Computed values

| Crystal | Case | Functional | Remark | Result |
|---|---|---|---|---|
| clean GaAs(110), strained by +1.5% in its plane | reaction AsH3(g) → AsH2* + H* (dissociative adsorption; AsH2 goes to the Ga atom and H to the As atom) at two bonded surface atoms (bare Ga and bare As), 1.39 nm² cell | RPBE//r2SCAN+rVV10 | r2SCAN+rVV10 missed its lab check on barriers | activation energy from the adsorbed state 1.13 eV; ETS relative to separated reactants 1.08 eV; activation energy for the back reaction 1.23 eV |
| β-Si3N4(0001) at a coverage of 6.0 F nm⁻² plus 6.0 NH nm⁻² | ligand transfer F* + Hacac → acac* + HF, which hands acac to a top Si atom (originally bonded to 3 N and 1 F), periodic surface cell, 1.50 nm² in area | r2SCAN+rVV10 | this method missed its lab check on barriers | activation energy from the adsorbed state 2.02 eV; transition state energy with respect to the separated reactants 1.46 eV; reverse reaction barrier with the products still adsorbed 1.16 eV; effective activation energy Ea,eff (largest uphill climb from any state to a later one, desorption included) 2.02 eV |
| Si(001)-2×1 with H termination | reaction CH3(g) + H* → CH4(g) (abstraction by a radical) at a surface Ge atom next to Si, simulation box cross-sectional area: 2.36 nm2 | RPBE//r2SCAN+rVV10 | r2SCAN+rVV10 missed its lab check on barriers | activation energy from the adsorbed state -0.10 eV; TS energy relative to isolated reactants 0.04 eV; E(TS) − E(adsorbed products) 1.54 eV; maximum rise in energy from any state to a later one on the full reaction and desorption profile 0.13 eV |
| α-cristobalite SiO2(101) with 4.9 single silanols per nm² | reaction Zn-O-H* + ZrCl4 → Zn-O-ZrCl3* + HCl (next cycle's ligand exchange; following O-H* + ZnMe2 → O-ZnMe* + CH4 and then O-ZnMe* + H2O → O-Zn(OH)* + CH4; the grafted Zn is bonded to one O and one OH of the surface), 1.63 nm² cell | rev-vdW-DF2//r2SCAN+rVV10 | r2SCAN+rVV10 missed its lab check on barriers | activation energy from the adsorbed state 1.05 eV; TS energy relative to isolated reactants -0.48 eV; E(TS) − E(adsorbed products) 0.26 eV; maximum rise in energy from any state to a later one on the full reaction and desorption profile 1.22 eV |
| (110)-oriented silicon in which every top surface atom carries one H atom | etch step H2O2(g) → H2O (near the surface, with no covalent bond to it) + O (on the site's own Si and its neighbour Si), with the surface's Si-Si (the named bond) parted (the first reaction of H2O2 near the Si-Si chain bond of (*Si)(*SiH)Si(OH)2; once the site has reacted with 1 H2O), simulation box with 1.25 nm² in-plane area | HSE06-D3(BJ)//r2SCAN+rVV10 with a ωB97M-V cluster correction | r2SCAN+rVV10 missed its lab check on barriers; another bond may react more easily | activation energy from the adsorbed state 1.25 eV; TS energy relative to isolated reactants 0.73 eV; energy barrier for the reverse reaction 6.45 eV |
| α-AlF3(01-12) at the hexacoordinated surface site | ligand transfer F* + Ga(CH3)3 → CH3* + GaF(CH3)2, which hands CH3 to a top Al atom (originally bonded to 6 F), periodic surface cell, 1.92 nm² in area | r2SCAN+rVV10 | this method missed its lab check on barriers; a higher saddle may lie on the way; the barrier may be largely the molecule's release from another site; the saddle may be that of another motion | activation energy from the adsorbed state 1.38 eV; transition state energy with respect to the separated reactants -0.11 eV; reverse reaction barrier with the products still adsorbed 1.49 eV |
| otherwise H-terminated Ge(001)-(2×1) | reaction PH2* + H* → PH* + H2(g) (elimination from an adsorbed fragment; the group's H leaves with the other site's H) at the two atoms of one dimer (Ge-PH2 and Ge-H), slab model with a 2.56 nm² lateral cell | RPBE//r2SCAN+rVV10 | not checked against measurements | reaction barrier 1.81 eV; maximum uphill energy along the full pathway through desorption, from any state to any later one 1.81 eV |
| pristine Re(0001) surface | reaction TiCl4 → TiCl3* + Cl* (dissociative adsorption), slab model with a 1.05 nm² lateral cell | rev-vdW-DF2//r2SCAN+rVV10 | r2SCAN+rVV10 missed its lab check on barriers; a higher saddle may lie on the way; other bonds change too; the saddle covers only a later part of the step | activation energy from the adsorbed state 0.37 eV; ETS relative to separated reactants -2.30 eV |